{"formula": "SnSb2S2Te2", "sg": "R3m, rhombohedral", "case": "uniaxial strain ε = +0.8% along [1-100]", "xc": "PBE0-1/3", "calculated direct band gap [eV]": 0.463}
{"formula": "Ag4Al", "sg": "Immm, orthorhombic", "xc": "DFT (r2SCAN)", "calculated bandgap energy [eV]": 0.00}
{"formula": "Ni3In2Ge", "sg": "P6/mmm, hexagonal", "xc": "DFT-PBEsol", "density of electronic states g(E) within roughly 0.2 eV on either side of the Fermi level [states/eV per atom]": 0.563}
{"formula": "Rb2K2SeS", "sg": "Pmn21, orthorhombic", "case": "biaxially strained by +0.5% in the (010) plane", "xc": "DFT-PBEsol", "lowest zone-centre optic mode frequency (negative when imaginary) [1/cm]": 44.39, "orientationally averaged electronic relative permittivity εr,∞": 3.706, "directionally averaged long-wavelength refractive index": 1.925}
{"formula": "AlP", "sg": "P42/mnm, tetragonal", "case": "uniaxial strain ε = +3% along [001]", "xc": "DFT (LDA)", "calculated bandgap energy [eV]": 1.24, "experiment": "unstrained AlP (F-43m): band gap 2.45 eV (300 K)"}
{"formula": "RbMg4P2Sb", "sg": "P4/mmm", "case": "on the lattice of RbMg4P2As", "xc": "hybrid DFT (HSE06)", "calculated direct band gap [eV]": 1.659}
{"formula": "CoCuZnAl", "sg": "Cmm2", "xc": "hybrid DFT (HSE06)", "remark": "doubtful", "atomic volume [Å³/atom]": 12.9}
{"formula": "K2AlInTe4", "sg": "I-42m, tetragonal", "xc": "BEEF-vdW", "formation energy from the elements [eV/atom]": -0.77}
{"formula": "Pb4CdSTe4", "sg": "R-3m, rhombohedral", "case": "biaxially strained by -0.8% in the (0001) plane", "xc": "hybrid DFT (HSE06)", "calculated bandgap energy [eV]": 0.79}
{"formula": "TiPd4", "sg": "I4/m, tetragonal", "case": "fixed TiCu4 cell", "xc": "DFT (r2SCAN)", "c-axis resistivity–mean free path product [10⁻¹⁶ Ω m²]": 11.24}
{"formula": "brownmillerite Sr2In2O5", "sg": "Ima2", "xc": "DFT-PBEsol", "remark": "doubtful", "static dielectric constant ε0": 13.8}
{"formula": "MgLu3O", "sg": "Pm-3m, cubic", "xc": "HISS", "remark": "without LO-TO splitting", "highest optical phonon frequency at Γ [1/cm]": 354}